Computed values

Calculations on Ba3In2P4 [C2/c] (at 300 K) with r2SCAN+rVV10 yield a lattice thermal conductivity along the a axis within a single 100 nm grain of 1.1 W/mK, a κL along b in a single 100 nm grain of 1.1 W/mK and a c-axis κph within one 100 nm crystallite of 0.97 W/mK. With r2SCAN, we obtain for BaBiRuO6 [P312] (at 600 K) a lattice thermal conductivity along the a axis within a single 100 nm grain of 1.9 W/mK, a κL along b in a single 100 nm grain of 1.9 W/mK and a c-axis κph within one 100 nm crystallite of 1.2 W/mK. Calculations on Ca2BrClF2 [P4mm] (at 300 K) with r2SCAN+rVV10 yield a lattice thermal conductivity along the a axis within a single 100 nm grain of 3.7 W/mK, a κL along b in a single 100 nm grain of 3.7 W/mK and a c-axis κph within one 100 nm crystallite of 1.3 W/mK. Calculations on CeEr3S6 [P21/m] (at 600 K) with r2SCAN yield a lattice thermal conductivity along the a axis within a single 100 nm grain of 1.1 W/mK, a κL along b in a single 100 nm grain of 1.8 W/mK and a c-axis κph within one 100 nm crystallite of 1.3 W/mK. Calculations on calcium lanthanum sulfide (CaLa2S4) [I-42d] (at 600 K) with r2SCAN yield a lattice thermal conductivity along the a axis within a single 100 nm grain of 0.88 W/mK, a κL along b in a single 100 nm grain of 0.88 W/mK and a c-axis κph within one 100 nm crystallite of 0.80 W/mK. Calculations on indium tantalate (InTaO4) [Pnc2] (at 600 K) with r2SCAN yield a lattice thermal conductivity along the a axis within a single 100 nm grain of 4.4 W/mK, a κL along b in a single 100 nm grain of 3.9 W/mK and a c-axis κph within one 100 nm crystallite of 3.3 W/mK. With r2SCAN+rVV10, we obtain for CaLaAgTe3 [P21/m] (at 300 K) a lattice thermal conductivity along the a axis within a single 100 nm grain of 0.83 W/mK, a κL along b in a single 100 nm grain of 1.6 W/mK and a c-axis κph within one 100 nm crystallite of 0.70 W/mK. With r2SCAN+rVV10, we obtain for bismuth selenoiodide (BiSeI) [Pnma] (at 300 K) a lattice thermal conductivity along the a axis within a single 100 nm grain of 0.30 W/mK, a κL along b in a single 100 nm grain of 1.8 W/mK and a c-axis κph within one 100 nm crystallite of 0.37 W/mK. Calculations on manganese germanium nitride (MnGeN2) [Pna21] (at 600 K) with r2SCAN yield a lattice thermal conductivity along the a axis within a single 100 nm grain of 9.2 W/mK, a κL along b in a single 100 nm grain of 8.2 W/mK and a c-axis κph within one 100 nm crystallite of 9.9 W/mK. Calculations on CoRhAsO6 [P-31c] (at 600 K) with r2SCAN+U yield a lattice thermal conductivity along the a axis within a single 100 nm grain of 6.0 W/mK, a κL along b in a single 100 nm grain of 6.0 W/mK and a c-axis κph within one 100 nm crystallite of 2.9 W/mK. With r2SCAN, we obtain for SrSnS3 [Cmcm] (at 300 K) a lattice thermal conductivity along the a axis within a single 100 nm grain of 3.7 W/mK, a κL along b in a single 100 nm grain of 1.5 W/mK and a c-axis κph within one 100 nm crystallite of 2.6 W/mK. With r2SCAN, we obtain for ThB4O8 [C2/c] (at 300 K) a lattice thermal conductivity along the a axis within a single 100 nm grain of 5.3 W/mK, a κL along b in a single 100 nm grain of 7.8 W/mK and a c-axis κph within one 100 nm crystallite of 8.0 W/mK. Calculations on HfF4 [P21/c] (at 300 K) with r2SCAN yield a lattice thermal conductivity along the a axis within a single 100 nm grain of 4.0 W/mK, a κL along b in a single 100 nm grain of 4.0 W/mK and a c-axis κph within one 100 nm crystallite of 3.2 W/mK. Calculations on LiGaGeO4 [R-3] (at 300 K) with r2SCAN yield a lattice thermal conductivity along the a axis within a single 100 nm grain of 3.4 W/mK, a κL along b in a single 100 nm grain of 3.4 W/mK and a c-axis κph within one 100 nm crystallite of 4.9 W/mK. With r2SCAN, we obtain for Nd2S3 [Pnma] (at 300 K) a lattice thermal conductivity along the a axis within a single 100 nm grain of 1.7 W/mK, a κL along b in a single 100 nm grain of 2.9 W/mK and a c-axis κph within one 100 nm crystallite of 1.4 W/mK. Calculations on α-Ta5Si3 [I4/mcm] (at 600 K) with r2SCAN (remark: metallic, and in good metals electrons carry most of the heat; by r2SCAN, their part is 9.9 W/(m K) at 300 K; the lattice part leaves out scattering by electrons, so may be too high) yield a lattice thermal conductivity along the a axis within a single 100 nm grain of 3.8 W/mK, a κL along b in a single 100 nm grain of 3.8 W/mK and a c-axis κph within one 100 nm crystallite of 4.3 W/mK. Calculations on Sr2ScAlS5 [Cmc21] (at 600 K) with r2SCAN yield a lattice thermal conductivity along the a axis within a single 100 nm grain of 2.0 W/mK, a κL along b in a single 100 nm grain of 0.65 W/mK and a c-axis κph within one 100 nm crystallite of 0.73 W/mK. With r2SCAN, we obtain for Y2MnScS6 [P21/c] (at 300 K) a lattice thermal conductivity along the a axis within a single 100 nm grain of 1.5 W/mK, a κL along b in a single 100 nm grain of 1.7 W/mK and a c-axis κph within one 100 nm crystallite of 1.6 W/mK. Calculations on Sr2FeAlO6 [P4/mmm] (at 300 K) with r2SCAN+U (remark: metallic, and in good metals electrons carry most of the heat; the lattice part leaves out scattering by electrons, so may be too high) yield a lattice thermal conductivity along the a axis within a single 100 nm grain of 6.1 W/mK, a κL along b in a single 100 nm grain of 6.1 W/mK and a c-axis κph within one 100 nm crystallite of 4.5 W/mK. Calculations on LaBiO3 [R-3] (at 300 K) with r2SCAN yield a lattice thermal conductivity along the a axis within a single 100 nm grain of 1.9 W/mK, a κL along b in a single 100 nm grain of 1.9 W/mK and a c-axis κph within one 100 nm crystallite of 1.7 W/mK. Calculations on Rb2CaP2O6 [R-3m] (at 300 K) with r2SCAN yield a lattice thermal conductivity along the a axis within a single 100 nm grain of 2.1 W/mK, a κL along b in a single 100 nm grain of 2.1 W/mK and a c-axis κph within one 100 nm crystallite of 1.7 W/mK. Calculations on BaRu2O6 [P-31m] (at 600 K) with r2SCAN yield a lattice thermal conductivity along the a axis within a single 100 nm grain of 3.5 W/mK, a κL along b in a single 100 nm grain of 3.5 W/mK and a c-axis κph within one 100 nm crystallite of 1.3 W/mK. Calculations on MgTiN2 [Pnma] (at 300 K) with r2SCAN yield a lattice thermal conductivity along the a axis within a single 100 nm grain of 7.5 W/mK, a κL along b in a single 100 nm grain of 20 W/mK and a c-axis κph within one 100 nm crystallite of 7.2 W/mK. With r2SCAN+rVV10, we obtain for SrCa4Se5 [C2/m] (at 600 K) a lattice thermal conductivity along the a axis within a single 100 nm grain of 3.1 W/mK, a κL along b in a single 100 nm grain of 3.4 W/mK and a c-axis κph within one 100 nm crystallite of 3.0 W/mK.